Simulation summary

gallium phosphide, P-site S adjacent to P-site O, charge +1, spin 1/2, about Cs symmetry, nucleus: Ga with 4 P at 2.35 to 2.36 Å, 3.93 Å from the atom with the most spin, mean of 2 alike
functional: PBEsol on HSE06 geometries
remark: this charge is never the stable one
site spin magnetisation (Voronoi-cell integration): 0.022 electrons

α-alumina, Al-site Zr adjacent to Al-site Ca, charge -1, spin 1/2, about C3 symmetry, nucleus: Zr with 6 O at 2.07 to 2.14 Å, part of the defect and with the most spin
functional: HSE06
site spin magnetisation (Voronoi-cell integration): 0.670 electrons
integrated s spin density inside the atomic PAW sphere: 0.062 electrons
integrated p spin density inside the atomic PAW sphere: -0.002 electrons
d-orbital spin population in the atom's PAW sphere: 0.516 electrons
f-electron spin density integrated over the atomic PAW sphere: 0.001 electrons

HfSiO4 (space group I41/amd), Sc on Hf's site, charge 0, spin 1/2, about C1 symmetry, nucleus: Hf with 8 O at 2.07 to 2.30 Å, 2.16 Å from the atom with the most spin
functional: HSE06
remark: a lower, rearranged state exists
site spin magnetisation (Voronoi-cell integration): -0.012 electrons
integrated p spin density inside the atomic PAW sphere: -0.001 electrons
d-orbital spin population in the atom's PAW sphere: -0.012 electrons

hafnium oxide (space group No. 29), vacancy on the O sublattice adjacent to Hf-site Ti, charge -2, spin 1, on the O site with 4 Hf at a mean 2.18 Å, about C1 symmetry, nucleus: Hf with 6 O at 2.06 to 2.32 Å, 3.32 Å from the atom with the most spin
functional: HSE06
remark: the electron may be partly the host's own
site spin magnetisation (Voronoi-cell integration): 0.026 electrons
d-orbital spin population in the atom's PAW sphere: 0.016 electrons

hexagonal lanthanum oxide, La-site Mn, charge 0, spin 2, about C1 symmetry, nucleus: La with 7 O at 2.36 to 2.75 Å, 4.03 Å from the atom with the most spin, mean of 2 alike
functional: HSE06
site spin magnetisation (Voronoi-cell integration): 0.003 electrons
d-orbital spin population in the atom's PAW sphere: 0.002 electrons
f-electron spin density integrated over the atomic PAW sphere: 0.001 electrons

alpha-quartz silica (space group No. 154), Na at an interstitial site adjacent to Si-site B, charge +1, spin 1/2, about C1 symmetry, nucleus: Si with 4 O at 1.59 to 1.67 Å, 1.67 Å from the atom with the most spin
functional: PBEsol on HSE06 geometries
remark: not fully relaxed
site spin magnetisation (Voronoi-cell integration): -0.009 electrons

4H-silicon carbide (space group No. 186), Si-site vanadium adjacent to Si-site Sc, 4H polytype, charge -1, spin 1/2, on the quasi-cubic site of Si and the quasi-cubic site of Si, about C1 symmetry, nucleus: Si with 4 C at 1.86 to 1.89 Å, 3.07 Å from the atom with the most spin, mean of 2 alike
functional: DD-PBE0 on HSE06 geometries
site spin magnetisation (Voronoi-cell integration): 0.008 electrons

silicon, Ca at an interstitial site, charge 0, spin 1, about C3v symmetry, nucleus: Si with 4 Si at 2.36 Å, 7.07 Å from the atom with the most spin, mean of 6 alike
functional: PBEsol on HSE06 geometries
remark: probably depends on the cell's size
site spin magnetisation (Voronoi-cell integration): 0.006 electrons